HISS run on wurtzite aluminium nitride [P6₃mc, no. 186], pair made of Al-site Si and an Al vacancy, net spin 2 μB at charge 0 and 1 μB at charge -1 (remark: such values missed their lab check) finished: vertical emission energy for radiative capture of an electron by the defect in charge state 0 = 3.20 eV, vertical photoionization energy for electron emission from charge state -1 = 4.99 eV, vertical photoluminescence energy for hole capture at charge -1 = 1.63 eV, vertical photoionisation energy for hole release from charge state 0 = 3.42 eV
HISS run on β-gallium sesquioxide, O-site Br, on the O site with 3 Ga neighbours at a mean 1.91 Å, net spin 1 μB at charge +2 and 0 μB at charge +1 (remark: one charge is never the lowest (negative U); such values missed their lab check) finished: vertical emission energy for radiative capture of an electron by the defect in charge state +2 = 3.13 eV
r²SCAN run on rutile (titanium(IV) oxide), Ti-site Mo, net spin 2 μB at charge 0 and 3 μB at charge -1, in a metastable form at charge 0 (remark: depends on the cell's size; the host also self-traps holes; such energies were too low in their lab check) finished: vertical photoluminescence energy for hole capture at charge -1 = 1.49 eV
HISS run on wurtzite zinc monoxide [P6₃mc, no. 186], pair made of Zn-site Sn and a H interstitial defect, net spin 1 μB at charge +2 and 0 μB at charge +1 (remark: one charge is never the lowest (negative U); the pair isn't bound at some charges; such values missed their lab check) finished: vertical emission energy for radiative capture of an electron by the defect in charge state +2 = 0.99 eV, vertical photoionization energy for electron emission from charge state +1 = 2.99 eV, vertical photoluminescence energy for hole capture at charge +1 = 0.47 eV, vertical photoionisation energy for hole release from charge state +2 = 2.47 eV
r²SCAN run on C [Fd-3m], W on C's site, net spin 0 μB at charge +2 and 1 μB at charge +1 (remark: one charge would lose its carrier to a band; such energies were too low in their lab check) finished: vertical emission energy for radiative capture of an electron by the defect in charge state +2 = 3.51 eV, vertical photoionisation energy for hole release from charge state +2 = 0.85 eV
DD-r²SCAN run on monoclinic InGaZnO₄ (indium gallium zinc oxide) [P2/m, no. 10], pair made of an In vacancy and a H interstitial defect, with its cations ordered, on the In site with 6 O neighbours at a mean 2.19 Å, net spin 1 μB at charge -1 and 0 μB at charge -2 (remark: such values missed their lab check) finished: vertical emission energy for radiative capture of an electron by the defect in charge state -1 = 0.84 eV, vertical photoionization energy for electron emission from charge state -2 = 3.30 eV, vertical photoluminescence energy for hole capture at charge -2 = 0.78 eV, vertical photoionisation energy for hole release from charge state -1 = 3.24 eV
HSE run on corundum (aluminum(III) oxide), O-site Te, net spin 0 μB at charge +2 and 1 μB at charge +1 (remark: such energies were too low in their lab check) finished: vertical emission energy for radiative capture of an electron by the defect in charge state +2 = 2.75 eV, vertical photoionization energy for electron emission from charge state +1 = 6.25 eV, vertical photoluminescence energy for hole capture at charge +1 = 1.86 eV, vertical photoionisation energy for hole release from charge state +2 = 5.36 eV
HISS run on monoclinic ZrO2 [P21/c], Ni on Zr's site, net spin 2 μB at charge 0 and 1 μB at charge -1 (remark: the same atoms are lower as another defect; a lower electronic state was found; such values missed their lab check) finished: vertical emission energy for radiative capture of an electron by the defect in charge state 0 = 3.02 eV, vertical photoionization energy for electron emission from charge state -1 = 6.00 eV